DFT results

When a magnesium substitutional on yttrium (Mg(Y)) in Mo3O12Y2 in P-421m is calculated with HSE06, the (−1/+1) transition level above the valence band is 1.14 eV and the (−1/+1) transition level below the conduction band is 3.89 eV.
When a nickel substitutional on copper (Ni(Cu)) in alpha-AlCl4Cu is calculated with r2SCAN with HSE06 band edges, the zero-phonon line (ZPL) for electron capture at q = +1 is 3.21 eV, the relaxation energy for electron capture in charge state +1 is 0.31 eV, the mean phonon energy E_ph for capture of an electron by the +1 charge state is 46 meV, the lower-bound estimate of the Huang–Rhys parameter S for electron trapping in charge state +1 is 6.6, the configuration-coordinate crossing-point barrier for electron capture by the +1 charge state is 6.93 eV and the luminescence peak if a centre of charge +1 captures an electron radiatively is 2.91 eV.
When a lanthanum substitutional on strontium (La(Sr)) in GeO5Sr3 in P4/ncc (4c site (0.25, 0.25, -0.01), most favorable growth conditions for this defect) is calculated with r2SCAN with HSE06 band edges, the energy of defect formation with the Fermi level at the gap centre is -0.21 eV.
When Ba on Cs's site in Cs3B6H12Se4Br in P63mc is calculated with r2SCAN with HSE06 band edges, the (−1/+1) transition level above the valence band is 4.28 eV and the (−1/+1) transition level below the conduction band is 1.34 eV.
We ran r2SCAN on a C2Yb(110) slab in I4/mmm (terminated by C2Yb over C2Yb) and found that its E_vac − E_F is 3.1 eV.
When the magnesium-aluminum pair (Mg(C)–Al(C)) in diamond (C) is calculated with HSE06, the binding energy for Fermi level at the valence band maximum (energy cost of separating the pair) is 3.83 eV, the binding energy for Fermi level in the middle of the gap (energy cost of separating the pair) is 3.26 eV, the binding energy for Fermi level at the conduction band minimum (energy cost of separating the pair) is -1.78 eV and the binding energy for neutral defects (energy cost of separating the pair) is 4.40 eV.
When the gadolinium–niobium anti-site defect pair in GdNbO4 in C2/c (charge: 0) is calculated with r2SCAN, the antisite pair formation energy (nearby sites) is 2.79 eV.
We ran HSE06 on AsBrSe in P21/m and found that its computed E_g (1L) is 1.87 eV.
When the (001) surface of Rh2O3 in Pbcn (ending in half a plane of O over O and Rh) is calculated with r2SCAN, the E_vac − E_F is 5.8 eV.
We ran HSE06 on vacancy-assisted diffusion of substitutional chlorine on oxygen sites in bixbyite O3Y2 (charge state +3) and found that its migration barrier in all three dimensions is 1.75 eV and its max. E_TS over solute jumps is 1.74 eV.
When a Br4FeLi2(110) slab in Cmmm (terminated by a half layer of Li over 2 Br) is calculated with r2SCAN+U, the surface energy γ is 0.2 J/m2.
When La on Zr's site in ZrO2 in Pca21 (in the growth that favours it most) is calculated with r2SCAN with HSE06 band edges, the formation energy E_f of the defect with charge 0 for a Fermi level at the top of the valence band is 2.65 eV and the formation energy E_f of the defect with charge -1 for a Fermi level at the top of the valence band is 3.52 eV.
We ran r2SCAN on the (12-1) surface of MnAl2Se2S2 in C2 (ending in MnAl2Se2S2 over MnAl2Se2S2) and found that its mean specific surface energy is 0.68 J/m2, its occupied surface-state level above the bulk VBM is 0.83 eV, its unoccupied surface-state depth (E_c − E_ss) is 0.46 eV and its average tensile surface stress (τ_11 + τ_22)/2 is 0.1 N/m.
We ran r2SCAN on a CsCl-type CdLa(110) slab (terminated by CdLa over CdLa) and found that its isotropic part of the surface stress tensor (positive for tension) is 0.8 N/m.
When Sn on Si's site next to a vacancy of Si in diamond cubic Si in Fd-3m is calculated with HSE06, the spin magnetic moment in the +1 charge state is 1 μ_B, the spin magnetic moment in the 0 charge state is 2 μ_B, the spin magnetic moment in the -1 charge state is 1 μ_B and the spin magnetic moment in the -2 charge state is 0 μ_B.
We ran r2SCAN on an InPt2Pu2(110) slab in P4/mbm (terminated by a half layer of In over Pu) and found that its outward shift δz of outer In atoms with respect to mid-slab is -0.10 Å.
We ran r2SCAN+rVV10 with HSE06 band edges on Br on S's site in Zn4(P2S6)3 in C2/m (site 8j at 0.08 0.35 0.34) and found that its PL FWHM (300 K, hole capture, initial charge 0) is 0.52 eV.
We ran r2SCAN on an AlCTi2 MAX phase(0001) slab in P63/mmc (terminated by Al over Ti) and found that its E_vac − E_F is 4.2 eV.
When an α-LaS2(10-1) slab (terminated by La over S) is calculated with r2SCAN, the surface energy γ is 0.8 J/m2.
We ran HSE06 on a strontium-site vacancy (V(Sr)) in AlP3Sr3 in Cmce (Wyck. 8f, x/a = 0, y/b = 0.17, z/c = 0.15) and found that its (−2/−1) double acceptor level above the valence band is 0.60 eV and its (−2/−1) double acceptor level below the conduction band is 1.19 eV.
We ran r2SCAN with HSE06 band edges on a scandium-on-gallium antisite defect (Sc(Ga)) in Ga7N8Sc in Cm (at (0.09, 0, 0.67) on Wyckoff site 2a, growth optimized to form this defect) and found that its formation energy E_f of the defect with charge 0 for a Fermi level at the top of the valence band is 0.95 eV.
When a CsLaO8S2(100) slab in P21/c (terminated by Cs over 2 O, from the bulk band edges) is calculated with r2SCAN, the electron affinity χ is 0.6 eV.
We ran r2SCAN with HSE06 band edges on a gallium self-interstitial (Ga(i)) in GaNbO4 in C2/m (in the growth limit that most favours this defect) (remark: further charges may be stable) and found that its energy of defect formation with the Fermi level at the gap centre is 0.01 eV.
When an oxygen-site vacancy (V(O)) in Al6Cd4MoO16 in I-43m (24g site at (0.14, 0.14, 0.57)) is calculated with r2SCAN with HSE06 band edges (remark: further charges may be stable), the zero-phonon transition energy for hole capture by the q = +1 defect is 2.90 eV, the relaxation energy for hole capture in charge state +1 is 1.58 eV, the mean phonon energy ħω for hole capture at q = +1 is 46 meV, the ΔE_b (classical, nonradiative hole capture, q = +1) is 0.27 eV, the peak emission energy E_em for hole capture at charge +1 (if radiative) is 1.32 eV and the PL FWHM (300 K, hole capture, initial charge +1) is 0.75 eV.